Calculated properties

Calculations on a Zn atom (bonded to 4 O; 3.89 Å from the defect) at interstitial H (charge -1; as a hydroxyl; nearest metals Zn at 2.5 Å, Ga at 2.7 Å, In at 2.9 Å, Ga at 3.3 Å and Ga at 3.6 Å) in amorphous InGaZnO4 of low density (5.24 g/cm³) with LAK on r2SCAN geometries (remark: such values missed their lab check; a learned potential made the glass; metals trap two of the electrons, and in HSE06 such forms are almost never as stable as charge +1; includes a lasting rearrangement of the glass) yield a quadrupole coupling C_Q of ⁶⁷Zn of -20.8 MHz.